DFT results

HSE06 gives Cs2MoBr5I (space group I4mm) (-1.5% biaxial strain in the (001) plane) (remark: doubtful: the run may have ended in a false, metastable or unconverged electronic or spin state) a largest spin moment on one atom of 1.862 μB. HSE06 gives SnMnAgTlI$_{6}$ (space group R3) a largest spin moment on one atom of 4.548 μB and a median energy of the optical transitions of 5.969 eV. HSE06 gives VNi$_{2}$PO$_{7}$ (space group Cm) (↑↑ spin arrangement) a largest spin moment on one atom of 1.739 μB. HSE06 predicts that CrV$_{2}$S$_{4}$Se$_{2}$ (space group P3m1) (+0.75% isotropic strain within the (0001) plane) (remark: doubtful: the run may have ended in a false, metastable or unconverged electronic or spin state) has a largest spin moment on one atom of 1.119 μB. PBEsol gives MnAlSn (space group P4/nmm) (spins 90° spiral) a largest spin moment on one atom of 2.094 μB, an energy relative to the parallel start of 87.90 meV per Mn atom and a density of states within about 0.4 eV of the Fermi level of 0.685 states/eV per atom. r2SCAN gives CoLu (space group Pm-3m) a largest spin moment on one atom of 1.115 μB and an energy relative to the Cmcm structure of -104.2 meV/atom. BEEF-vdW gives RuSrBa$_{2}$S$_{6}$ (space group I4/m) (at a pressure of 4.5 GPa) a largest spin moment on one atom of 0.000 μB. PBEsol+SOC predicts that SnPd$_{4}$U (space group F-43m) (remark: doubtful) has a largest spin moment on one atom of 0.002 μB.